First-principles data

Formula & Space group & Case & Method & Remark & Result & measured \\
\hline
monoclinic C11H7N & P21 & at 3 GPa & optB86b-vdW & - & calculated energy gap 2.4 eV & - \\
RbVP2O8 & C2/m & - & r2SCAN0 & - & calculated Eg (direct) 3.314 eV & - \\
tetragonal Mg7MnO8 & P4/mmm & +1% uniaxial strain along [110] & DFT (r2SCAN) & - & E_onset (α = 10 μm⁻¹) 5.630 eV; reflectance at 589 nm 7.894 %; RI at 589 nm 1.782; extinction coefficient at 589 nm 0.000; RI at 193 nm 2.067; extinction coefficient at 193 nm 0.300 & - \\
Zr4V5 & I4/mmm & - & DFT (PBEsol) & - & electronic density of states near the Fermi level (within about 0.2 eV) 1.482 states/eV per atom; spin polarisation in the vicinity of the Fermi level -1.45 %; max. atomic spin moment ms 0.374 μ_B & - \\
cubic perovskite potassium manganese chloride & - & at 1 GPa & HSE06+BSE & - & electron–hole binding energy of the lowest direct excitonic state 1.161 eV; optical gap (lowest bright exciton) 4.440 eV; refractive index at 589 nm including excitonic effects 1.810 & - \\
trigonal Mo2IrO6 & P-3m1 & at 2.5 GPa & hybrid DFT (HSE06) & not the ground state & electronic density of states near the Fermi level (within about 0.2 eV) 0.114 states/eV per atom; spin polarisation in the vicinity of the Fermi level 7.96 %; max. atomic spin moment ms 1.431 μ_B & - \\
tetragonal CrCo5 & P4/mmm & - & mBEEF & - & magnetic moment per atom 1.3 Bohr magnetons per atom & - \\
orthorhombic Ni3Co2 & Cmmm & - & DFT (PBEsol) & - & formation energy 0.1 eV/atom & - \\
monoclinic BaSrPt2Ga3 & Cm & - & DFT (PBEsol) & - & volume per atom 22 Å^3/atom & - \\
87R-SiC & R3m & -2.4% biaxial strain in the (11-20) plane & hybrid DFT (HSE06) & - & calculated energy gap 2.6 eV & unstrained SiC (6H): band gap 3.0 eV (approximate value) \\
scheelite lutetium orthovanadate & - & - & DFT (r2SCAN) & - & effective mass of electrons 2.25 m_e & - \\
tetragonal CuAgGaBO4 & I-4 & - & SevenNet-l3i5 (machine-learned potential) & without LO-TO splitting & highest-frequency Γ mode without LO–TO splitting 834 1/cm & - \\
tetragonal Ga3NAs2 & I-4m2 & - & DFT (r2SCAN) & - & ρ_calc 5.606 g/cm3; average distance from each atom to its closest neighbor 2.248 angstrom; a-axis length 3.755 angstrom; c-axis length 15.67 angstrom; average N-site bond length (4 nearest neighbors) 2.106 angstrom & - \\
Cd3WN4 & I-42m & - & HSE12s & - & calculated Eg (direct) 2.998 eV & - \\
rhombohedral CaRuNi3O8 & R-3m & - & SOGGA11 & - & magnetic moment per atom 0.3 Bohr magnetons per atom & - \\
tetragonal Mo2Co & I4/mcm & -2.25% uniaxial strain along [110] & hybrid DFT (HSE06) & - & calculated energy gap 0.0 eV & - \\